Calculated properties

When ordered HgS0.4Se0.6 (R3m) is calculated with PET-OMat-S+D3(BJ) (machine-learned potential), the ΔEf is -0.2 eV/atom.

When YFe2GeSi (I4mm) (+1.5% biaxial strain in the (001) plane) is calculated with r²SCAN+SOC, the computed E_gap is 0.0 eV.

When Ga3AlN3As (Pm) (+2.4% biaxial strain in the (001) plane) is calculated with SevenNet-0 (machine-learned potential), the strain energy is 6.546 meV/atom and the average in-plane normal stress (+ tensile, − compressive) is 3.159 GPa.

When Ni2AuCd (P4/mmm) (ε_[100] = -1%, uniaxial) is calculated with BEEF-vdW, the atomic volume is 15 Å3/atom.

We ran HSE06 on Si2ClF5 (I4mm) and found that its computed E_gap is 5.4 eV.

We ran HSE06 on Rh2PdAuNi4Ge4 (I4mm) ((001)-plane biaxial strain: +1.6%, cell clamped out of plane) and found that its computed E_gap is 0.0 eV.

We ran PBEsol on Y3PdZn3Si2 (P-62m) (remark: without LO-TO splitting) and found that its highest phonon wavenumber at q = 0 (without LO–TO splitting) is 315 cm⁻¹.

When Li2TlGaSe4 (I-4) is calculated with SOGGA (remark: doubtful), the average high-frequency dielectric constant is 7.072 and the zero-frequency electronic refractive index (directional average) is 2.659.